Calculated properties

We ran r²SCAN+rVV10 on a surface Si atom (bonded to 3 O, and to Cl of the adsorbate; 1.5 Å below the adsorbate-free surface's top heavy atom) beside reacted Si2Cl6 (split into Cl5Si2 (on O) and Cl (on Si)) on dried amorphous SiO2, with strained, exposed Si and 1.4 free OH per nm² (coverage 0.69 per nm²) (remark: one small patch, and a learned potential made the glass; the surface is metastable, as it has a lower form; other products may be lower) and found that its shortest bond length Si-O is 1.61 Å, its longest bond length Si-O is 1.62 Å and its bond length Si-Cl (to the adsorbate) is 2.03 Å.